First-principles data

rev-vdW-DF2 predicts that the band of the rock of SiH3 bonded to Ge (2 modes per cell) at the reacting site after the step SiH4(g) → SiH3* + H* (at two bonded surface atoms (bare Ge and bare Ge)) on otherwise hydrogen-covered silicon (110) face (A_cell = 1.3 nm²) (remark: the product may have lower forms) has an intensity-weighted mean harmonic frequency of 497 cm⁻¹. ωB97X-D3(BJ) gives gaseous Bi(NH2) (name: amidobismuth) a harmonic frequency 1 of 6 (lowest to highest) of 490 cm⁻¹, a harmonic frequency 2 of 6 (lowest to highest) of 587 cm⁻¹, a harmonic frequency 3 of 6 (lowest to highest) of 765 cm⁻¹, a harmonic frequency 4 of 6 (lowest to highest) of 1559 cm⁻¹, a harmonic frequency 5 of 6 (lowest to highest) of 3547 cm⁻¹ and a harmonic frequency 6 of 6 (lowest to highest) of 3644 cm⁻¹. DFT-r2SCAN gives the Hᵢ–P_Ge complex in zinc blende Si₀.₅Ge₀.₅ (an ordered alloy, charge 0, C3v symmetry, local vibrational mode: the 4th highest of 4, 2-fold degenerate) an ω_harm of 430 cm⁻¹. PBEsol at r2SCAN's lattice predicts that interstitial H in zinc-blende CdTe (F-43m) (charge -1, C2v symmetry, local vibrational mode: the 3rd highest of 3, a bend or wag of H across its bonds to Cd and Cd) has a harmonic frequency calculated in the 64-atom host supercell with one k-point of 513 cm⁻¹. r2SCAN+rVV10 gives a gain peak (mostly the umbrella of CH3 bonded to Si) in the infrared difference spectrum (after less before, reacting groups only, field normal to the surface, 20 cm-1 line width) of the step O-H* + SiMe3Cl → O-SiMe2Cl* + CH4 on α-cristobalite SiO₂(101) surface with 4.9 single silanol groups per nm² (A_cell = 1.6 nm²) (remark: such values missed their lab check in r2SCAN+rVV10; the product may have lower forms) a harmonic vibrational wavenumber ν̃ of 1282 cm⁻¹. HSE06 at r2SCAN's lattice predicts that the Nᵢ–Nᵢ complex in m-HfO₂ (charge -1, Ci symmetry, local vibrational mode: the only one, mainly a stretch of N-N) (remark: its lab check passed, but had no case like this) has an ω_harm of 2138 cm⁻¹. r2SCAN+rVV10 predicts that a gain peak (mostly the Si-H stretch of SiH bonded to two Ge) in the infrared difference spectrum (after less before, reacting groups only, field normal to the surface, 20 cm-1 line width) of the step H* + H* → H2(g) (with both atoms from the first of two neighbouring top atoms that aren't dimerised (SiH-H and SiH-H); each site atom also has an outer H) on H-covered Ge(001)-2×1, with its top layer of Si (A_cell = 2.6 nm²) (remark: the product may have lower forms) has a harmonic vibrational wavenumber ν̃ of 2168 cm⁻¹. PBEsol at r2SCAN's lattice predicts that the Hᵢ–Hf_Ga complex in beta-Ga₂O₃ (C2/m, No. 12) (charge 0, at a 6-fold site of Ga, Cs symmetry, local vibrational mode: the 3rd highest of 3) has a harmonic frequency calculated in the 80-atom host supercell with one k-point of 1099 cm⁻¹. r2SCAN+rVV10 predicts that the band of the bend of NH bonded to two Si (mixed with the antisymmetric Si-N stretch of NH bonded to two Si; 9 modes per cell) on β-Si3N4(0001) with 6.0 F and 6.0 NH per nm² (1.5 nm² cell) (remark: such values missed their lab check in r2SCAN+rVV10) has an intensity-weighted mean harmonic frequency of 1181 cm⁻¹ and a harmonic wavenumber with deuterium substituted for hydrogen of 1056 cm⁻¹. DFT-r2SCAN gives Ga on In's site next to interstitial O in bixbyite In2O3 (Ia-3) (charge 0, C1 symmetry, local vibrational mode: the only one, mainly a stretch of O-O) (remark: its lab check passed, but had no case like this) an ω_harm of 913 cm⁻¹, a harmonic wavenumber after ¹⁶O → ¹⁸O isotopic substitution of the defect's oxygen of 887 cm⁻¹ and an ω_harm (¹⁶O → ¹⁸O at an O 1.49 Å from the defect O) of 888 cm⁻¹. HSE06 at r2SCAN's lattice predicts that the Oᵢ defect in AlN (charge 0, Cs symmetry, local vibrational mode: the only one) has an ω_harm of 1118 cm⁻¹. DFT-r2SCAN gives the Hᵢ defect in HfO₄Si (I4₁/amd, No. 141) (charge +1, C1 symmetry, local vibrational mode: the highest of 4, mainly a stretch of O-H) (remark: rough, as the stretch pulls hard on its neighbours) an ω_harm of 3189 cm⁻¹, a harmonic frequency with the defect's H replaced by D of 2323 cm⁻¹ and a harmonic frequency ω with an O atom 1.00 Å away from the defect's H labeled as ¹⁸O instead of ¹⁶O of 3179 cm⁻¹. DFT-PBEsol gives the band of the twist of SiH2 bonded to Cl and O (mixed with the bend of OH bonded to two Al; one mode per cell) at the reacting site after the step O-H* + SiH2Cl2 → O-SiH2Cl* + HCl on hydroxylated α-Al2O3(0001), with 15.3 bridging OH per nm² (1.4 nm² cell) (remark: such values missed their lab check in r2SCAN+rVV10; the product may have lower forms) a harmonic vibrational wavenumber ν̃ of 789 cm⁻¹. HSE06 at r2SCAN's lattice predicts that the Hᵢ defect in anatase O₂Ti (charge +1, Cs symmetry, local vibrational mode: the highest of 2, mainly a stretch of O-H) has an ω_harm of 3638 cm⁻¹. DFT-r2SCAN gives the C_O–Al_Zr complex in baddeleyite (O₂Zr) (charge +3, at a 3-fold site of O, C1 symmetry, local vibrational mode: the highest of 3, mainly a stretch of O-C) (remark: its lab check passed, but had no case like this) an ω_harm of 1474 cm⁻¹, an ω_harm (¹²C → ¹³C at the defect's C) of 1439 cm⁻¹ and a harmonic frequency ω with an O atom 1.27 Å away from the defect's C labeled as ¹⁸O instead of ¹⁶O of 1444 cm⁻¹. ωB97X-D3(BJ) predicts that gaseous GaH2I (name: dihydridoiodogallium) has a harmonic frequency 1 of 6 (lowest to highest) of 267 cm⁻¹, a harmonic frequency 2 of 6 (lowest to highest) of 477 cm⁻¹, a harmonic frequency 3 of 6 (lowest to highest) of 605 cm⁻¹, a harmonic frequency 4 of 6 (lowest to highest) of 744 cm⁻¹, a harmonic frequency 5 of 6 (lowest to highest) of 2043 cm⁻¹ and a harmonic frequency 6 of 6 (lowest to highest) of 2047 cm⁻¹. HSE06 at r2SCAN's lattice predicts that the Oᵢ–Nᵢ complex in 4H-CSi (P6₃mc, No. 186) (4H polytype, charge +1, Cs symmetry, local vibrational mode: the 3rd highest of 5 found about its light atoms, shared by the defect's N and O) has an ω_harm of 1054 cm⁻¹. ωB97X-D3(BJ) predicts that gaseous CoBr3 (name: cobalt tribromide) has a harmonic frequency 1 of 6 (lowest to highest) of 71 cm⁻¹, a harmonic frequency 2 of 6 (lowest to highest) of 71 cm⁻¹, a harmonic frequency 3 of 6 (lowest to highest) of 86 cm⁻¹, a harmonic frequency 4 of 6 (lowest to highest) of 229 cm⁻¹, a harmonic frequency 5 of 6 (lowest to highest) of 368 cm⁻¹ and a harmonic frequency 6 of 6 (lowest to highest) of 368 cm⁻¹.